Task: estimate the harmonic transition-state theory on r2SCAN+rVV10//rev-vdW-DF2 result for IrCl₃* → IrCl₂* + Cl* on Ir(111) precovered with 7.8 CH₃/nm² (supercell area of 1.03 nm²) (remark: the same calculation in rev-vdW-DF2 missed its lab check on clean surfaces' barriers; may be too fast, as any rise to the separated fragments isn't counted).
Answer: log10(kf/s⁻¹) at 200 °C 3.4, log10(kf/s⁻¹) at 300 °C 5.1, log10(kf/s⁻¹) at 400 °C 6.3 and log10 of the reactive sticking coefficient at 300 °C, neglecting site blocking by the layer 0.0

Q: What does harmonic transition-state theory on rev-vdW-DF2 give for the reaction Rh(MeCp)(chd)* → Rh(cyclo[C(CH2)CHCHCHCH])(chd)* + H* on Rh(211) precovered with 1.7 (MeCp) per nm² (1.78 nm² cell, chd: 1,3-cyclohexadiene) (remark: this method missed its lab check on clean surfaces' barriers; an adsorbed state may be short-lived; the layer has a lower arrangement that the search missed; may be too fast, as any rise to the separated fragments isn't counted)?
A: The log10(kf/s⁻¹) at 200 °C is 7.8, the log10(kf/s⁻¹) at 300 °C is 8.7 and the log10(kf/s⁻¹) at 400 °C is 9.3.

Q: What does harmonic transition-state theory on r2SCAN+rVV10//rev-vdW-DF2 give for the surface reaction N₂H₄(ads) → 2 NH₂(ads) on Mo(110) with CH₂CHCHCH₂ preadsorbed at a coverage of 1.8 nm⁻² (supercell area of 1.12 nm²) (remark: the same calculation in rev-vdW-DF2 missed its lab check on clean surfaces' barriers; the layer has a lower arrangement that the search missed)?
A: The log10(kf/s⁻¹) at 200 °C is 10.0, the log10(kf/s⁻¹) at 300 °C is 10.5, the log10(kf/s⁻¹) at 400 °C is 10.9 and the log10(k_rev/s⁻¹) at 300 °C, per site at unit coverages is -19.1.

Task: estimate the harmonic transition-state theory on rev-vdW-DF2 result for the reaction SiH₃N(C(CH₃)(NCH₃))(CH₃)* → SiH₂N(C(CH₃)(NCH₃))(CH₃)* + H* on Ni/Si-terminated NiSi(010) (axes b < a < c) (remark: this method missed its lab check on barriers; it probably has a faster way to split).
Answer: log10(kf/s⁻¹) at 200 °C 12.2, log10(kf/s⁻¹) at 300 °C 12.2, log10(kf/s⁻¹) at 400 °C 12.3, log10(k_rev/s⁻¹) at 300 °C, per site at unit coverages 5.2 and common logarithm of the reaction probability per molecule striking the surface from the gas at 300 °C 0.0

Q: What does harmonic transition-state theory on RPBE//rev-vdW-DF2 give for the reaction Ru(CH2CHCHCH2)(PhEt)* → Ru(CH2CHCHCH2)* + PhEt* on Ru(0001) precovered with 3.8 NH per nm² (1.59 nm² cell, PhEt: ethylbenzene) (remark: a bond is so stretched that an adsorbate may be little more than its pieces; may be too fast, as any rise to the separated fragments isn't counted; the reactant is unbound in this method, so this means little)?
A: The log10(kf/s⁻¹) at 200 °C is 7.2, the log10(kf/s⁻¹) at 300 °C is 8.1 and the log10(kf/s⁻¹) at 400 °C is 8.7.

Task: estimate the harmonic transition-state theory on r2SCAN+rVV10//rev-vdW-DF2 result for the SiH₃N(CH₃)₂* → N(CH₃)₂* + SiH₃* step on Si-terminated tetragonal-phase MoSi₂(112) at a CO pre-coverage of 8.1 nm⁻² (supercell area of 1.24 nm²) (remark: the same calculation in rev-vdW-DF2 missed its lab check on clean surfaces' barriers; the surface itself rearranges; the layer rearranges into a lower form than its reference; the layer has a lower arrangement that the search missed; counts from the reactant's rearranged layer; the top may be too high, as its layer is in a higher form than the reactant's; may include a further rebuilding of the surface; may be too fast, as any rise to the separated fragments isn't counted).
Answer: log10(kf/s⁻¹) at 200 °C -14.3, log10(kf/s⁻¹) at 300 °C -10.0 and log10(kf/s⁻¹) at 400 °C -7.0

Task: estimate the harmonic transition-state theory on optB88-vdW//rev-vdW-DF2 result for CHNH₂(ads) → CHNH(ads) + H(ads) on RuAl(110) with mixed Al/Ru termination (remark: the same calculation in rev-vdW-DF2 missed its lab check on barriers).
Answer: log10(kf/s⁻¹) at 200 °C 4.4, log10(kf/s⁻¹) at 300 °C 6.0, log10(kf/s⁻¹) at 400 °C 7.1 and log10(k_rev/s⁻¹) at 300 °C, per site at unit coverages -0.9

Task: estimate the harmonic transition-state theory on r2SCAN+rVV10//rev-vdW-DF2 result for the SiH₄* → SiH₃* + H* step on Si-terminated NiSi₂(111) at a PF₃ precoverage of 1.7 nm⁻² (supercell area of 1.15 nm²) (remark: the same calculation in rev-vdW-DF2 missed its lab check on clean surfaces' barriers).
Answer: log10(kf/s⁻¹) at 200 °C 4.9, log10(kf/s⁻¹) at 300 °C 6.1, log10(kf/s⁻¹) at 400 °C 6.9 and log10 of the reactive sticking coefficient at 300 °C, neglecting site blocking by the layer -5.7

Task: estimate the harmonic transition-state theory on r2SCAN+rVV10//rev-vdW-DF2 result for loss of one H atom from adsorbed CH₃CHCH₂ to the surface, forming CH₂CHCH₂* and H*, on Al-terminated NiAl(100) (remark: the same calculation in rev-vdW-DF2 missed its lab check on barriers).
Answer: log10(kf/s⁻¹) at 200 °C 4.0, log10(kf/s⁻¹) at 300 °C 5.5, log10(kf/s⁻¹) at 400 °C 6.6, log10(k_rev/s⁻¹) at 300 °C, per site at unit coverages 1.8 and common logarithm of the reaction probability per molecule striking the surface from the gas at 300 °C 0.0

Task: estimate the harmonic transition-state theory on RPBE//rev-vdW-DF2 result for the reaction of adsorbed NH with adsorbed O to give adsorbed OH and adsorbed N on the Al-terminated (101̄1) surface of Ni₂Al₃ (remark: a much lower path may exist).
Answer: log10(kf/s⁻¹) at 200 °C, per site at unit coverages -5.9, log10(kf/s⁻¹) at 300 °C, per site at unit coverages -2.6, log10(kf/s⁻¹) at 400 °C, per site at unit coverages -0.3 and log10(k_rev/s⁻¹) at 300 °C, per site at unit coverages -1.0

Task: estimate the harmonic transition-state theory on r2SCAN+rVV10//rev-vdW-DF2 result for Ti(CH₃)(ads) → Ti(CH₂)(ads) + H(ads) on Ti₅Si₃(0001) with mixed Si/Ti termination (remark: the same calculation in rev-vdW-DF2 missed its lab check on barriers; run without spin, with rev-vdW-DF2's change with spin added; the program warned about an electronic state).
Answer: log10(kf/s⁻¹) at 200 °C 5.2, log10(kf/s⁻¹) at 300 °C 6.4, log10(kf/s⁻¹) at 400 °C 7.4 and log10(k_rev/s⁻¹) at 300 °C, per site at unit coverages -2.4

Q: What does harmonic transition-state theory on r2SCAN+rVV10//rev-vdW-DF2 give for the surface reaction SiH₂Cl₂(a) → SiHCl₂(a) + H(a) on the Si termination of Mo₃Si(110) in the presence of 8.9 preadsorbed Si atoms per nm² (supercell area of 1.35 nm²) (remark: the same calculation in rev-vdW-DF2 missed its lab check on clean surfaces' barriers)?
A: The log10(kf/s⁻¹) at 200 °C is 8.4, the log10(kf/s⁻¹) at 300 °C is 8.9, the log10(kf/s⁻¹) at 400 °C is 9.3, the log10(k_rev/s⁻¹) at 300 °C, per site at unit coverages is -0.1 and the common logarithm of the reaction probability per molecule striking the surface from the gas at 300 °C is -3.1.

Q: What does harmonic transition-state theory on r2SCAN+rVV10//rev-vdW-DF2 give for the Al(CH₃CH(CH₂)CH₃)3Br* → Al(CH₃CH(CH₂)CH₃)3* + Br* step on Al-terminated ZrAl₃(110) in the D0₂₃ (tI16) structure (remark: the same calculation in rev-vdW-DF2 missed its lab check on barriers; no saddle was found on the path; a reactant or product has no intact minimum)?
A: The log10(kf/s⁻¹) at 200 °C is 11.2, the log10(kf/s⁻¹) at 300 °C is 11.8 and the log10(kf/s⁻¹) at 400 °C is 12.3.

Q: What does harmonic transition-state theory on optB88-vdW//rev-vdW-DF2 give for the reaction MoHCp2* → MoH(Cp)* + (Cp)* on Mo/N-terminated β-Mo2N(001) (remark: the same calculation in rev-vdW-DF2 missed its lab check on barriers; an adsorbate's ring lies on the surface, and has nearly left its metal; no saddle, as the path falls straight to the products)?
A: The log10(kf/s⁻¹) at 200 °C is 13.0, the log10(kf/s⁻¹) at 300 °C is 13.0 and the log10(kf/s⁻¹) at 400 °C is 13.0.

Task: estimate the harmonic transition-state theory on r2SCAN+rVV10//rev-vdW-DF2 result for the conversion of adsorbed Hf(NH₃)F₄ to adsorbed Hf(NH₂)(HF)F₃ on the Hf/N-terminated HfN(100) surface (remark: the same calculation in rev-vdW-DF2 missed its lab check on barriers).
Answer: log10(kf/s⁻¹) at 200 °C -3.9, log10(kf/s⁻¹) at 300 °C -1.1, log10(kf/s⁻¹) at 400 °C 1.0 and log10 of the reverse rate coefficient in s⁻¹ at 300 °C 11.9

Task: estimate the harmonic transition-state theory on r2SCAN+rVV10//rev-vdW-DF2 result for the reaction WCl6* → WCl5* + Cl* on Si-terminated tetragonal WSi2(112) precovered with 7.2 H per nm² (1.24 nm² cell) (remark: the same calculation in rev-vdW-DF2 missed its lab check on clean surfaces' barriers; the layer rearranges into a higher form than its reference, and a lower one may exist; a ligand has nearly left the adsorbed molecule; no saddle, and the path may rise further; may be too fast, as any rise to the separated fragments isn't counted).
Answer: log10(kf/s⁻¹) at 200 °C 10.5, log10(kf/s⁻¹) at 300 °C 10.8 and log10(kf/s⁻¹) at 400 °C 11.1

Task: estimate the harmonic transition-state theory on r2SCAN+rVV10//rev-vdW-DF2 result for the reaction Co(acac)2* + H* → Co(acac)* + Hacac* on Co/Si-terminated CoSi2(110) (Hacac: acetylacetone (enol), acac: acetylacetonate) (remark: the same calculation in rev-vdW-DF2 missed its lab check on barriers; a lower path, on which other bonds change too, may exist; only an estimate, as no saddle converged).
Answer: log10(kf/s⁻¹) at 200 °C, per site at unit coverages -10.4, log10(kf/s⁻¹) at 300 °C, per site at unit coverages -6.2, log10(kf/s⁻¹) at 400 °C, per site at unit coverages -3.3 and log10(k_rev/s⁻¹) at 300 °C, per site at unit coverages -12.8

Task: estimate the harmonic transition-state theory on optB88-vdW//rev-vdW-DF2 result for the reaction TaF5* → TaF4* + F* on Si-terminated TaSi2(10-12) precovered with 13.8 H per nm² (1.53 nm² cell) (remark: the same calculation in rev-vdW-DF2 missed its lab check on clean surfaces' barriers; the layer rearranges into a higher form than its reference, and a lower one may exist; may be too fast, as any rise to the separated fragments isn't counted).
Answer: log10(kf/s⁻¹) at 200 °C 2.7, log10(kf/s⁻¹) at 300 °C 4.3, log10(kf/s⁻¹) at 400 °C 5.5 and log10 of the reactive sticking coefficient at 300 °C, neglecting site blocking by the layer -6.0